Simulation summary

Sn2Ge3 (C2/m), neutral Li interstitial, 30-atom cell, Ge-rich | DFT (PBEsol) | formation enthalpy: -0.12 eV
Ba₂BiO₆Ta (R3̄), Ta_Bi (q = 0), 40-atom supercell, elemental reference states | DFT (PBEsol) (remark: doubtful) | formation enthalpy: -1.86 eV
ordered W₀.₇₅Mo₀.₂₅C (P6̄m2), V_C (q = 0) (next to 3 Mo and 3 W), 32-atom supercell, elemental reference states | MACE-MPA-0 (machine-learned potential) | formation enthalpy: 1.48 eV
Mg₄Zn₃ (P6/mmm), V_Zn (q = 0), supercell size: 42 atoms, chemical potential limit: Zn-rich | HSE06 hybrid DFT (remark: doubtful: it includes the strain energy of another functional's geometry) | formation enthalpy: 0.69 eV
In4Al4P5Sb3 (Pm), neutral P-on-Sb antisite (next to 1 Al and 3 In), 64-atom cell, from the pure elements | r2SCAN meta-GGA | formation enthalpy: -0.66 eV
B₄FeHf (Cmmm), V_B (q = 0) (site 3 of 3), 24-atom supercell, elemental reference states | DFT (PBEsol) | formation enthalpy: 1.97 eV
ordered Ba₂SeI₀.₅Br₀.₅ (P2/m), V_I (q = 0), 32-atom supercell, elemental reference states | PET-OMAD-S (machine-learned potential) | formation enthalpy: 3.29 eV
Cu₃Ge₄La₂Mn (P4̄m2), Mn_Ge (q = 0) (site 1 of 3), 30-atom supercell, elemental reference states | PET-OMat-S (machine-learned potential) | formation enthalpy: 1.24 eV
Cd₅MgS₄Te₂ (P3m1), V_S (q = 0) (site 2 of 4), 36-atom supercell, elemental reference states | r2SCAN meta-GGA | formation enthalpy: 3.30 eV
ordered In₀.₇₅Al₀.₂₅N (Pmm2), V_Al (q = 0), 32-atom supercell, elemental reference states | SevenNet-l3i5 (machine-learned potential) | formation enthalpy: 8.69 eV
HfP₂Pd₂ (P3̄m1), Hf_P (q = 0), 30-atom supercell, elemental reference states | WC (remark: doubtful: it includes the strain energy of another functional's geometry) | formation enthalpy: 2.01 eV
PtSe₈SnZr₂ (P3m1), Oᵢ (q = 0), 36-atom supercell, elemental reference states | HSE06+D3(BJ) (remark: doubtful: it includes the strain energy of another functional's geometry) | formation enthalpy: -1.67 eV